Computed values

Formula & Symmetry & Case & Method & Remark & Result \\
\hline
VRuRhZn & F-43m, no. 216 & - & r2SCAN & - & density of states within about 0.4 eV of the Fermi energy 0.479 states/eV per atom \\
ZrPtSi & P6_3mc, no. 186 & Cu substitutional on Pt, 1 in 12 & HISS & - & density of states within about 0.4 eV of the Fermi energy 0.215 states/eV per atom \\
Zr3TiNb3N8 & R-3m, no. 166 & neutral N vacancy (6-fold site), 30-atom cell & HSE12 & doubtful: the cells may differ in a second way, such as a distortion that only some of them made, so their differences needn't come from the stated change & density of states within about 0.4 eV of the Fermi energy 0.260 states/eV per atom \\
CuSbAs2 & I-42d, no. 122 & Sn substitutional on Sb, 1 in 8 & LDA & - & density of states within about 0.4 eV of the Fermi energy 0.205 states/eV per atom \\
C15 TiCo2 & Fd-3m, no. 227 & As substitutional on Ti, 1 in 8 & r2SCAN & - & density of states within about 0.4 eV of the Fermi energy 1.049 states/eV per atom; degree of spin polarisation around EF -33.55 %; net spin magnetic moment per cell 17.36 μ_B; largest atomic spin magnetic moment 1.546 μ_B \\
Ag2Al & P4/nmm, no. 129 & In substitutional on Ag (next to 12 Ag), 1 in 16 & r2SCAN & doubtful & density of states within about 0.4 eV of the Fermi energy 0.342 states/eV per atom \\
NiTa2S6 & - & neutral Ta vacancy in a sheet, 27-atom cell & SOGGA & - & density of states within about 0.4 eV of the Fermi energy 0.201 states/eV per atom \\
Rh2In5 & C2/m, no. 12 & neutral In vacancy (14-fold site), 28-atom cell & PBEsol & - & density of states within about 0.4 eV of the Fermi energy 0.344 states/eV per atom \\
Si4CGe3 & P-4m2, no. 115 & neutral C vacancy, 64-atom cell & LDA & - & density of states within about 0.4 eV of the Fermi energy 0.150 states/eV per atom \\
Sc3RuAl2 & P4/mmm, no. 123 & - & PBEsol & - & density of states within about 0.4 eV of the Fermi energy 0.398 states/eV per atom \\
BaPdAg & P-6m2, no. 187 & Cd substitutional on Ag, 1 in 12 & BEEF-vdW & - & density of states within about 0.4 eV of the Fermi energy 0.378 states/eV per atom \\
CoAl11 & P-3m1 & neutral Al-on-Co antisite, 48-atom cell & PBEsol & - & density of states within about 0.4 eV of the Fermi energy 0.445 states/eV per atom; degree of spin polarisation around EF -1.87 %; largest atomic spin magnetic moment 0.305 μ_B \\